Calculated properties

Compound; System; Theory; Remark; Result
Si3Ge (P-4m2) with As on 2.08% of the Si sites (7.5×10²⁰ cm⁻³); ordered alloy, periodic array of neutral dopants, site beside 2 Si and 2 Ge, at the undoped r2SCAN lattice, site symmetry mm2, no spin-orbit coupling; HSE06 on r2SCAN geometries; "this method missed its lab check; another form is close in energy, and other methods may prefer it"; "c-axis electron conductivity mass of the pristine host under equivalent rigid-band n-type doping 0.414 m0; in-plane (⊥ c) electron optical mass for the rigid-band host at equal carrier concentration 0.443 m0"
Ti-doped InGaZnO₄ (R3m, 6.25% of Ga sites, 7.7×10²⁰ cm⁻³); crystal with Ga and Zn in separate layers, periodic array of neutral dopants, at the undoped r2SCAN lattice, no spin-orbit coupling; LAK on r2SCAN geometries; the same calculation in HSE06 missed its lab check; "c-axis electron conductivity mass of the pristine host under equivalent rigid-band n-type doping 0.400 m0; in-plane (⊥ c) electron optical mass for the rigid-band host at equal carrier concentration 0.391 m0"
Sn-doped InGaZnO₄ (R3m, 25% of In sites substituted, 3.1×10²¹ cm⁻³); crystal with Ga and Zn in separate layers, periodic array of neutral dopants, at the undoped r2SCAN lattice, no spin-orbit coupling; DFT (r2SCAN); the same calculation in HSE06 missed its lab check; "c-axis electron conductivity mass of the pristine host under equivalent rigid-band n-type doping 1.01 m0; in-plane (⊥ c) electron optical mass for the rigid-band host at equal carrier concentration 0.561 m0"
2H-MoS2 (P63/mmc) with P on 2.08% of the S sites (7.7×10²⁰ cm⁻³); bulk layered crystal, periodic array of neutral dopants, at the undoped r2SCAN+rVV10 lattice, no spin-orbit coupling; HSE06 on r2SCAN+rVV10 geometries; this method missed its lab check; "m*_opt along c (rigid-band model of the undoped host at the same hole density) 0.991 m0; m_opt,⊥c of the pristine host under rigid-band hole doping to the same carrier concentration 0.732 m0"
hexagonal 2H-WS₂ (P63/mmc) with S sites 2.08% occupied by N (7.7×10²⁰ dopants/cm³); bulk layered crystal, periodic array of neutral dopants, at the undoped r2SCAN+rVV10 lattice, no spin-orbit coupling; r2SCAN on r2SCAN+rVV10 geometries; the same calculation in HSE06 missed its lab check; "m*_opt along c (rigid-band model of the undoped host at the same hole density) 0.957 m0; m_opt,⊥c of the pristine host under rigid-band hole doping to the same carrier concentration 0.728 m0"
GaN (P63mc) with Si on 2.08% of the Ga sites (9.2×10²⁰ cm⁻³); periodic array of neutral dopants, at the undoped r2SCAN lattice, no spin-orbit coupling; LAK on r2SCAN geometries; the same calculation in HSE06 missed its lab check; "c-axis electron conductivity mass of the pristine host under equivalent rigid-band n-type doping 0.390 m0; in-plane (⊥ c) electron optical mass for the rigid-band host at equal carrier concentration 0.437 m0"
4H-SiC (P63mc) with a substitutional Ga concentration of 1.3×10²¹/cm³ (2.78% of Si lattice sites); periodic array of neutral dopants, site beside 4 C (hexagonal), at the undoped r2SCAN lattice, site symmetry 3m, no spin-orbit coupling; LAK on r2SCAN geometries; "the same calculation in HSE06 missed its lab check; another form is close in energy, and other methods may prefer it"; "m*_opt along c (rigid-band model of the undoped host at the same hole density) 0.969 m0; m_opt,⊥c of the pristine host under rigid-band hole doping to the same carrier concentration 1.11 m0"
ZnO (hexagonal, P63mc) with 6.25% Ti occupancy on the Zn site (2.6×10²¹ cm⁻³); periodic array of neutral dopants, at the undoped r2SCAN lattice, no spin-orbit coupling; HSE06 on r2SCAN geometries; this method missed its lab check; "c-axis electron conductivity mass of the pristine host under equivalent rigid-band n-type doping 0.538 m0; in-plane (⊥ c) electron optical mass for the rigid-band host at equal carrier concentration 0.557 m0"
hexagonal 2H-MoTe₂ (P63/mmc) with Te sites 2.08% occupied by As (5.4×10²⁰ dopants/cm³); bulk layered crystal, periodic array of neutral dopants, at the undoped r2SCAN+rVV10 lattice, no spin-orbit coupling; TASK on r2SCAN+rVV10 geometries; the same calculation in HSE06 missed its lab check; "m*_opt along c (rigid-band model of the undoped host at the same hole density) 2.01 m0; m_opt,⊥c of the pristine host under rigid-band hole doping to the same carrier concentration 0.926 m0"
hexagonal 2H-WSe₂ (P63/mmc) with Se sites 1.56% occupied by As (5.0×10²⁰ dopants/cm³); bulk layered crystal, periodic array of neutral dopants, at the undoped r2SCAN+rVV10 lattice, no spin-orbit coupling; LAK on r2SCAN+rVV10 geometries; the same calculation in HSE06 missed its lab check; "m*_opt along c (rigid-band model of the undoped host at the same hole density) 1.08 m0; m_opt,⊥c of the pristine host under rigid-band hole doping to the same carrier concentration 0.754 m0"
InGaZnO4 (R3m) with Zr on 11.1% of the Ga sites (1.4×10²¹ cm⁻³); crystal with Ga and Zn in separate layers, periodic array of neutral dopants, at the undoped r2SCAN lattice, no spin-orbit coupling; LAK on r2SCAN geometries; the same calculation in HSE06 missed its lab check; "c-axis electron conductivity mass of the pristine host under equivalent rigid-band n-type doping 0.518 m0; in-plane (⊥ c) electron optical mass for the rigid-band host at equal carrier concentration 0.444 m0"
P6₃mc phase of GaN with 2.08% of its nitrogen atoms replaced by selenium (9.2×10²⁰ cm⁻³); periodic array of neutral dopants, at the undoped r2SCAN lattice, no spin-orbit coupling; TASK on r2SCAN geometries; the same calculation in HSE06 missed its lab check; "c-axis electron conductivity mass of the pristine host under equivalent rigid-band n-type doping 0.374 m0; in-plane (⊥ c) electron optical mass for the rigid-band host at equal carrier concentration 0.425 m0"